{"compound": "FeNi9Ge2", "space_group": "P4/mmm", "method": "DFT (r2SCAN)", "energy of formation [eV/atom]": -0.20}
{"compound": "Rb2KEuI6", "space_group": "C2/m", "method": "r2SCAN+rVV10", "energy of formation [eV/atom]": -1.56}
{"compound": "Zr4CoPt", "space_group": "P4/mcc", "method": "DFT (r2SCAN)", "energy of formation [eV/atom]": -0.49}
{"compound": "Li2LaAtO6", "space_group": "R-3", "method": "DFT (r2SCAN)", "energy of formation [eV/atom]": -1.75}
{"compound": "Tl2TiBr5Cl", "space_group": "I4mm", "method": "r2SCAN+rVV10", "energy of formation [eV/atom]": -1.29}
{"compound": "Mg6Pd5Sn", "space_group": "Immm", "method": "DFT (r2SCAN)", "energy of formation [eV/atom]": -0.61}
{"compound": "C12H6Br2Cu2FeN8", "space_group": "C2/c", "method": "r2SCAN+rVV10", "energy of formation [eV/atom]": 0.13}
{"compound": "Tl6CdCl8", "space_group": "Fm-3m", "method": "r2SCAN+rVV10", "energy of formation [eV/atom]": -1.22}
{"compound": "RbPaTe2", "space_group": "R-3m", "method": "r2SCAN+rVV10", "energy of formation [eV/atom]": -1.14}
{"compound": "Ho3NbO7", "space_group": "P-1", "method": "DFT (r2SCAN)", "energy of formation [eV/atom]": -3.69}
{"compound": "AgAuTe2S2", "space_group": "P2/c", "method": "r2SCAN+rVV10", "energy of formation [eV/atom]": -0.03}
{"compound": "ZrWAl6", "space_group": "P4/mmm", "method": "DFT (r2SCAN)", "energy of formation [eV/atom]": -0.33}
{"compound": "YPt9Sb2", "space_group": "P4/mmm", "method": "DFT (r2SCAN)", "energy of formation [eV/atom]": -0.45}
{"compound": "RbK2IrO2", "space_group": "Pnnm", "method": "DFT (r2SCAN)", "energy of formation [eV/atom]": -1.04}
{"compound": "MgMn2Te4", "space_group": "Fd-3m", "method": "r2SCAN+rVV10", "energy of formation [eV/atom]": -0.56}
{"compound": "Tm2Mo3Si4", "space_group": "P21/c", "method": "DFT (r2SCAN)", "energy of formation [eV/atom]": -0.72}
{"compound": "Bi2Po3", "space_group": "R-3m", "method": "r2SCAN+rVV10", "energy of formation [eV/atom]": -0.16}
{"compound": "Sc2CSe", "space_group": "P63/mmc", "method": "DFT (r2SCAN)", "energy of formation [eV/atom]": -1.39}
{"compound": "CePdGa3", "space_group": "Cmcm", "method": "DFT (r2SCAN)", "energy of formation [eV/atom]": -0.77}
{"compound": "CaEu(OH)2Cl2", "space_group": "P3m1", "method": "DFT (r2SCAN)", "energy of formation [eV/atom]": -2.31}
{"compound": "RhSbTe", "space_group": "Pca2_1", "method": "DFT (r2SCAN)", "energy of formation [eV/atom]": -0.56}
{"compound": "Cu3Al", "space_group": "Pnma", "method": "DFT (r2SCAN)", "energy of formation [eV/atom]": -0.16, "experiment": "Cu3Al (phase not stated): formation enthalpy = -16.8 kcal/mol (298 K)"}
{"compound": "Rh2ZnGa", "space_group": "Fm-3m", "method": "DFT (r2SCAN)", "energy of formation [eV/atom]": -0.68}
{"compound": "La2Cu3Ga", "space_group": "Pmm2", "method": "DFT (r2SCAN)", "energy of formation [eV/atom]": -0.33}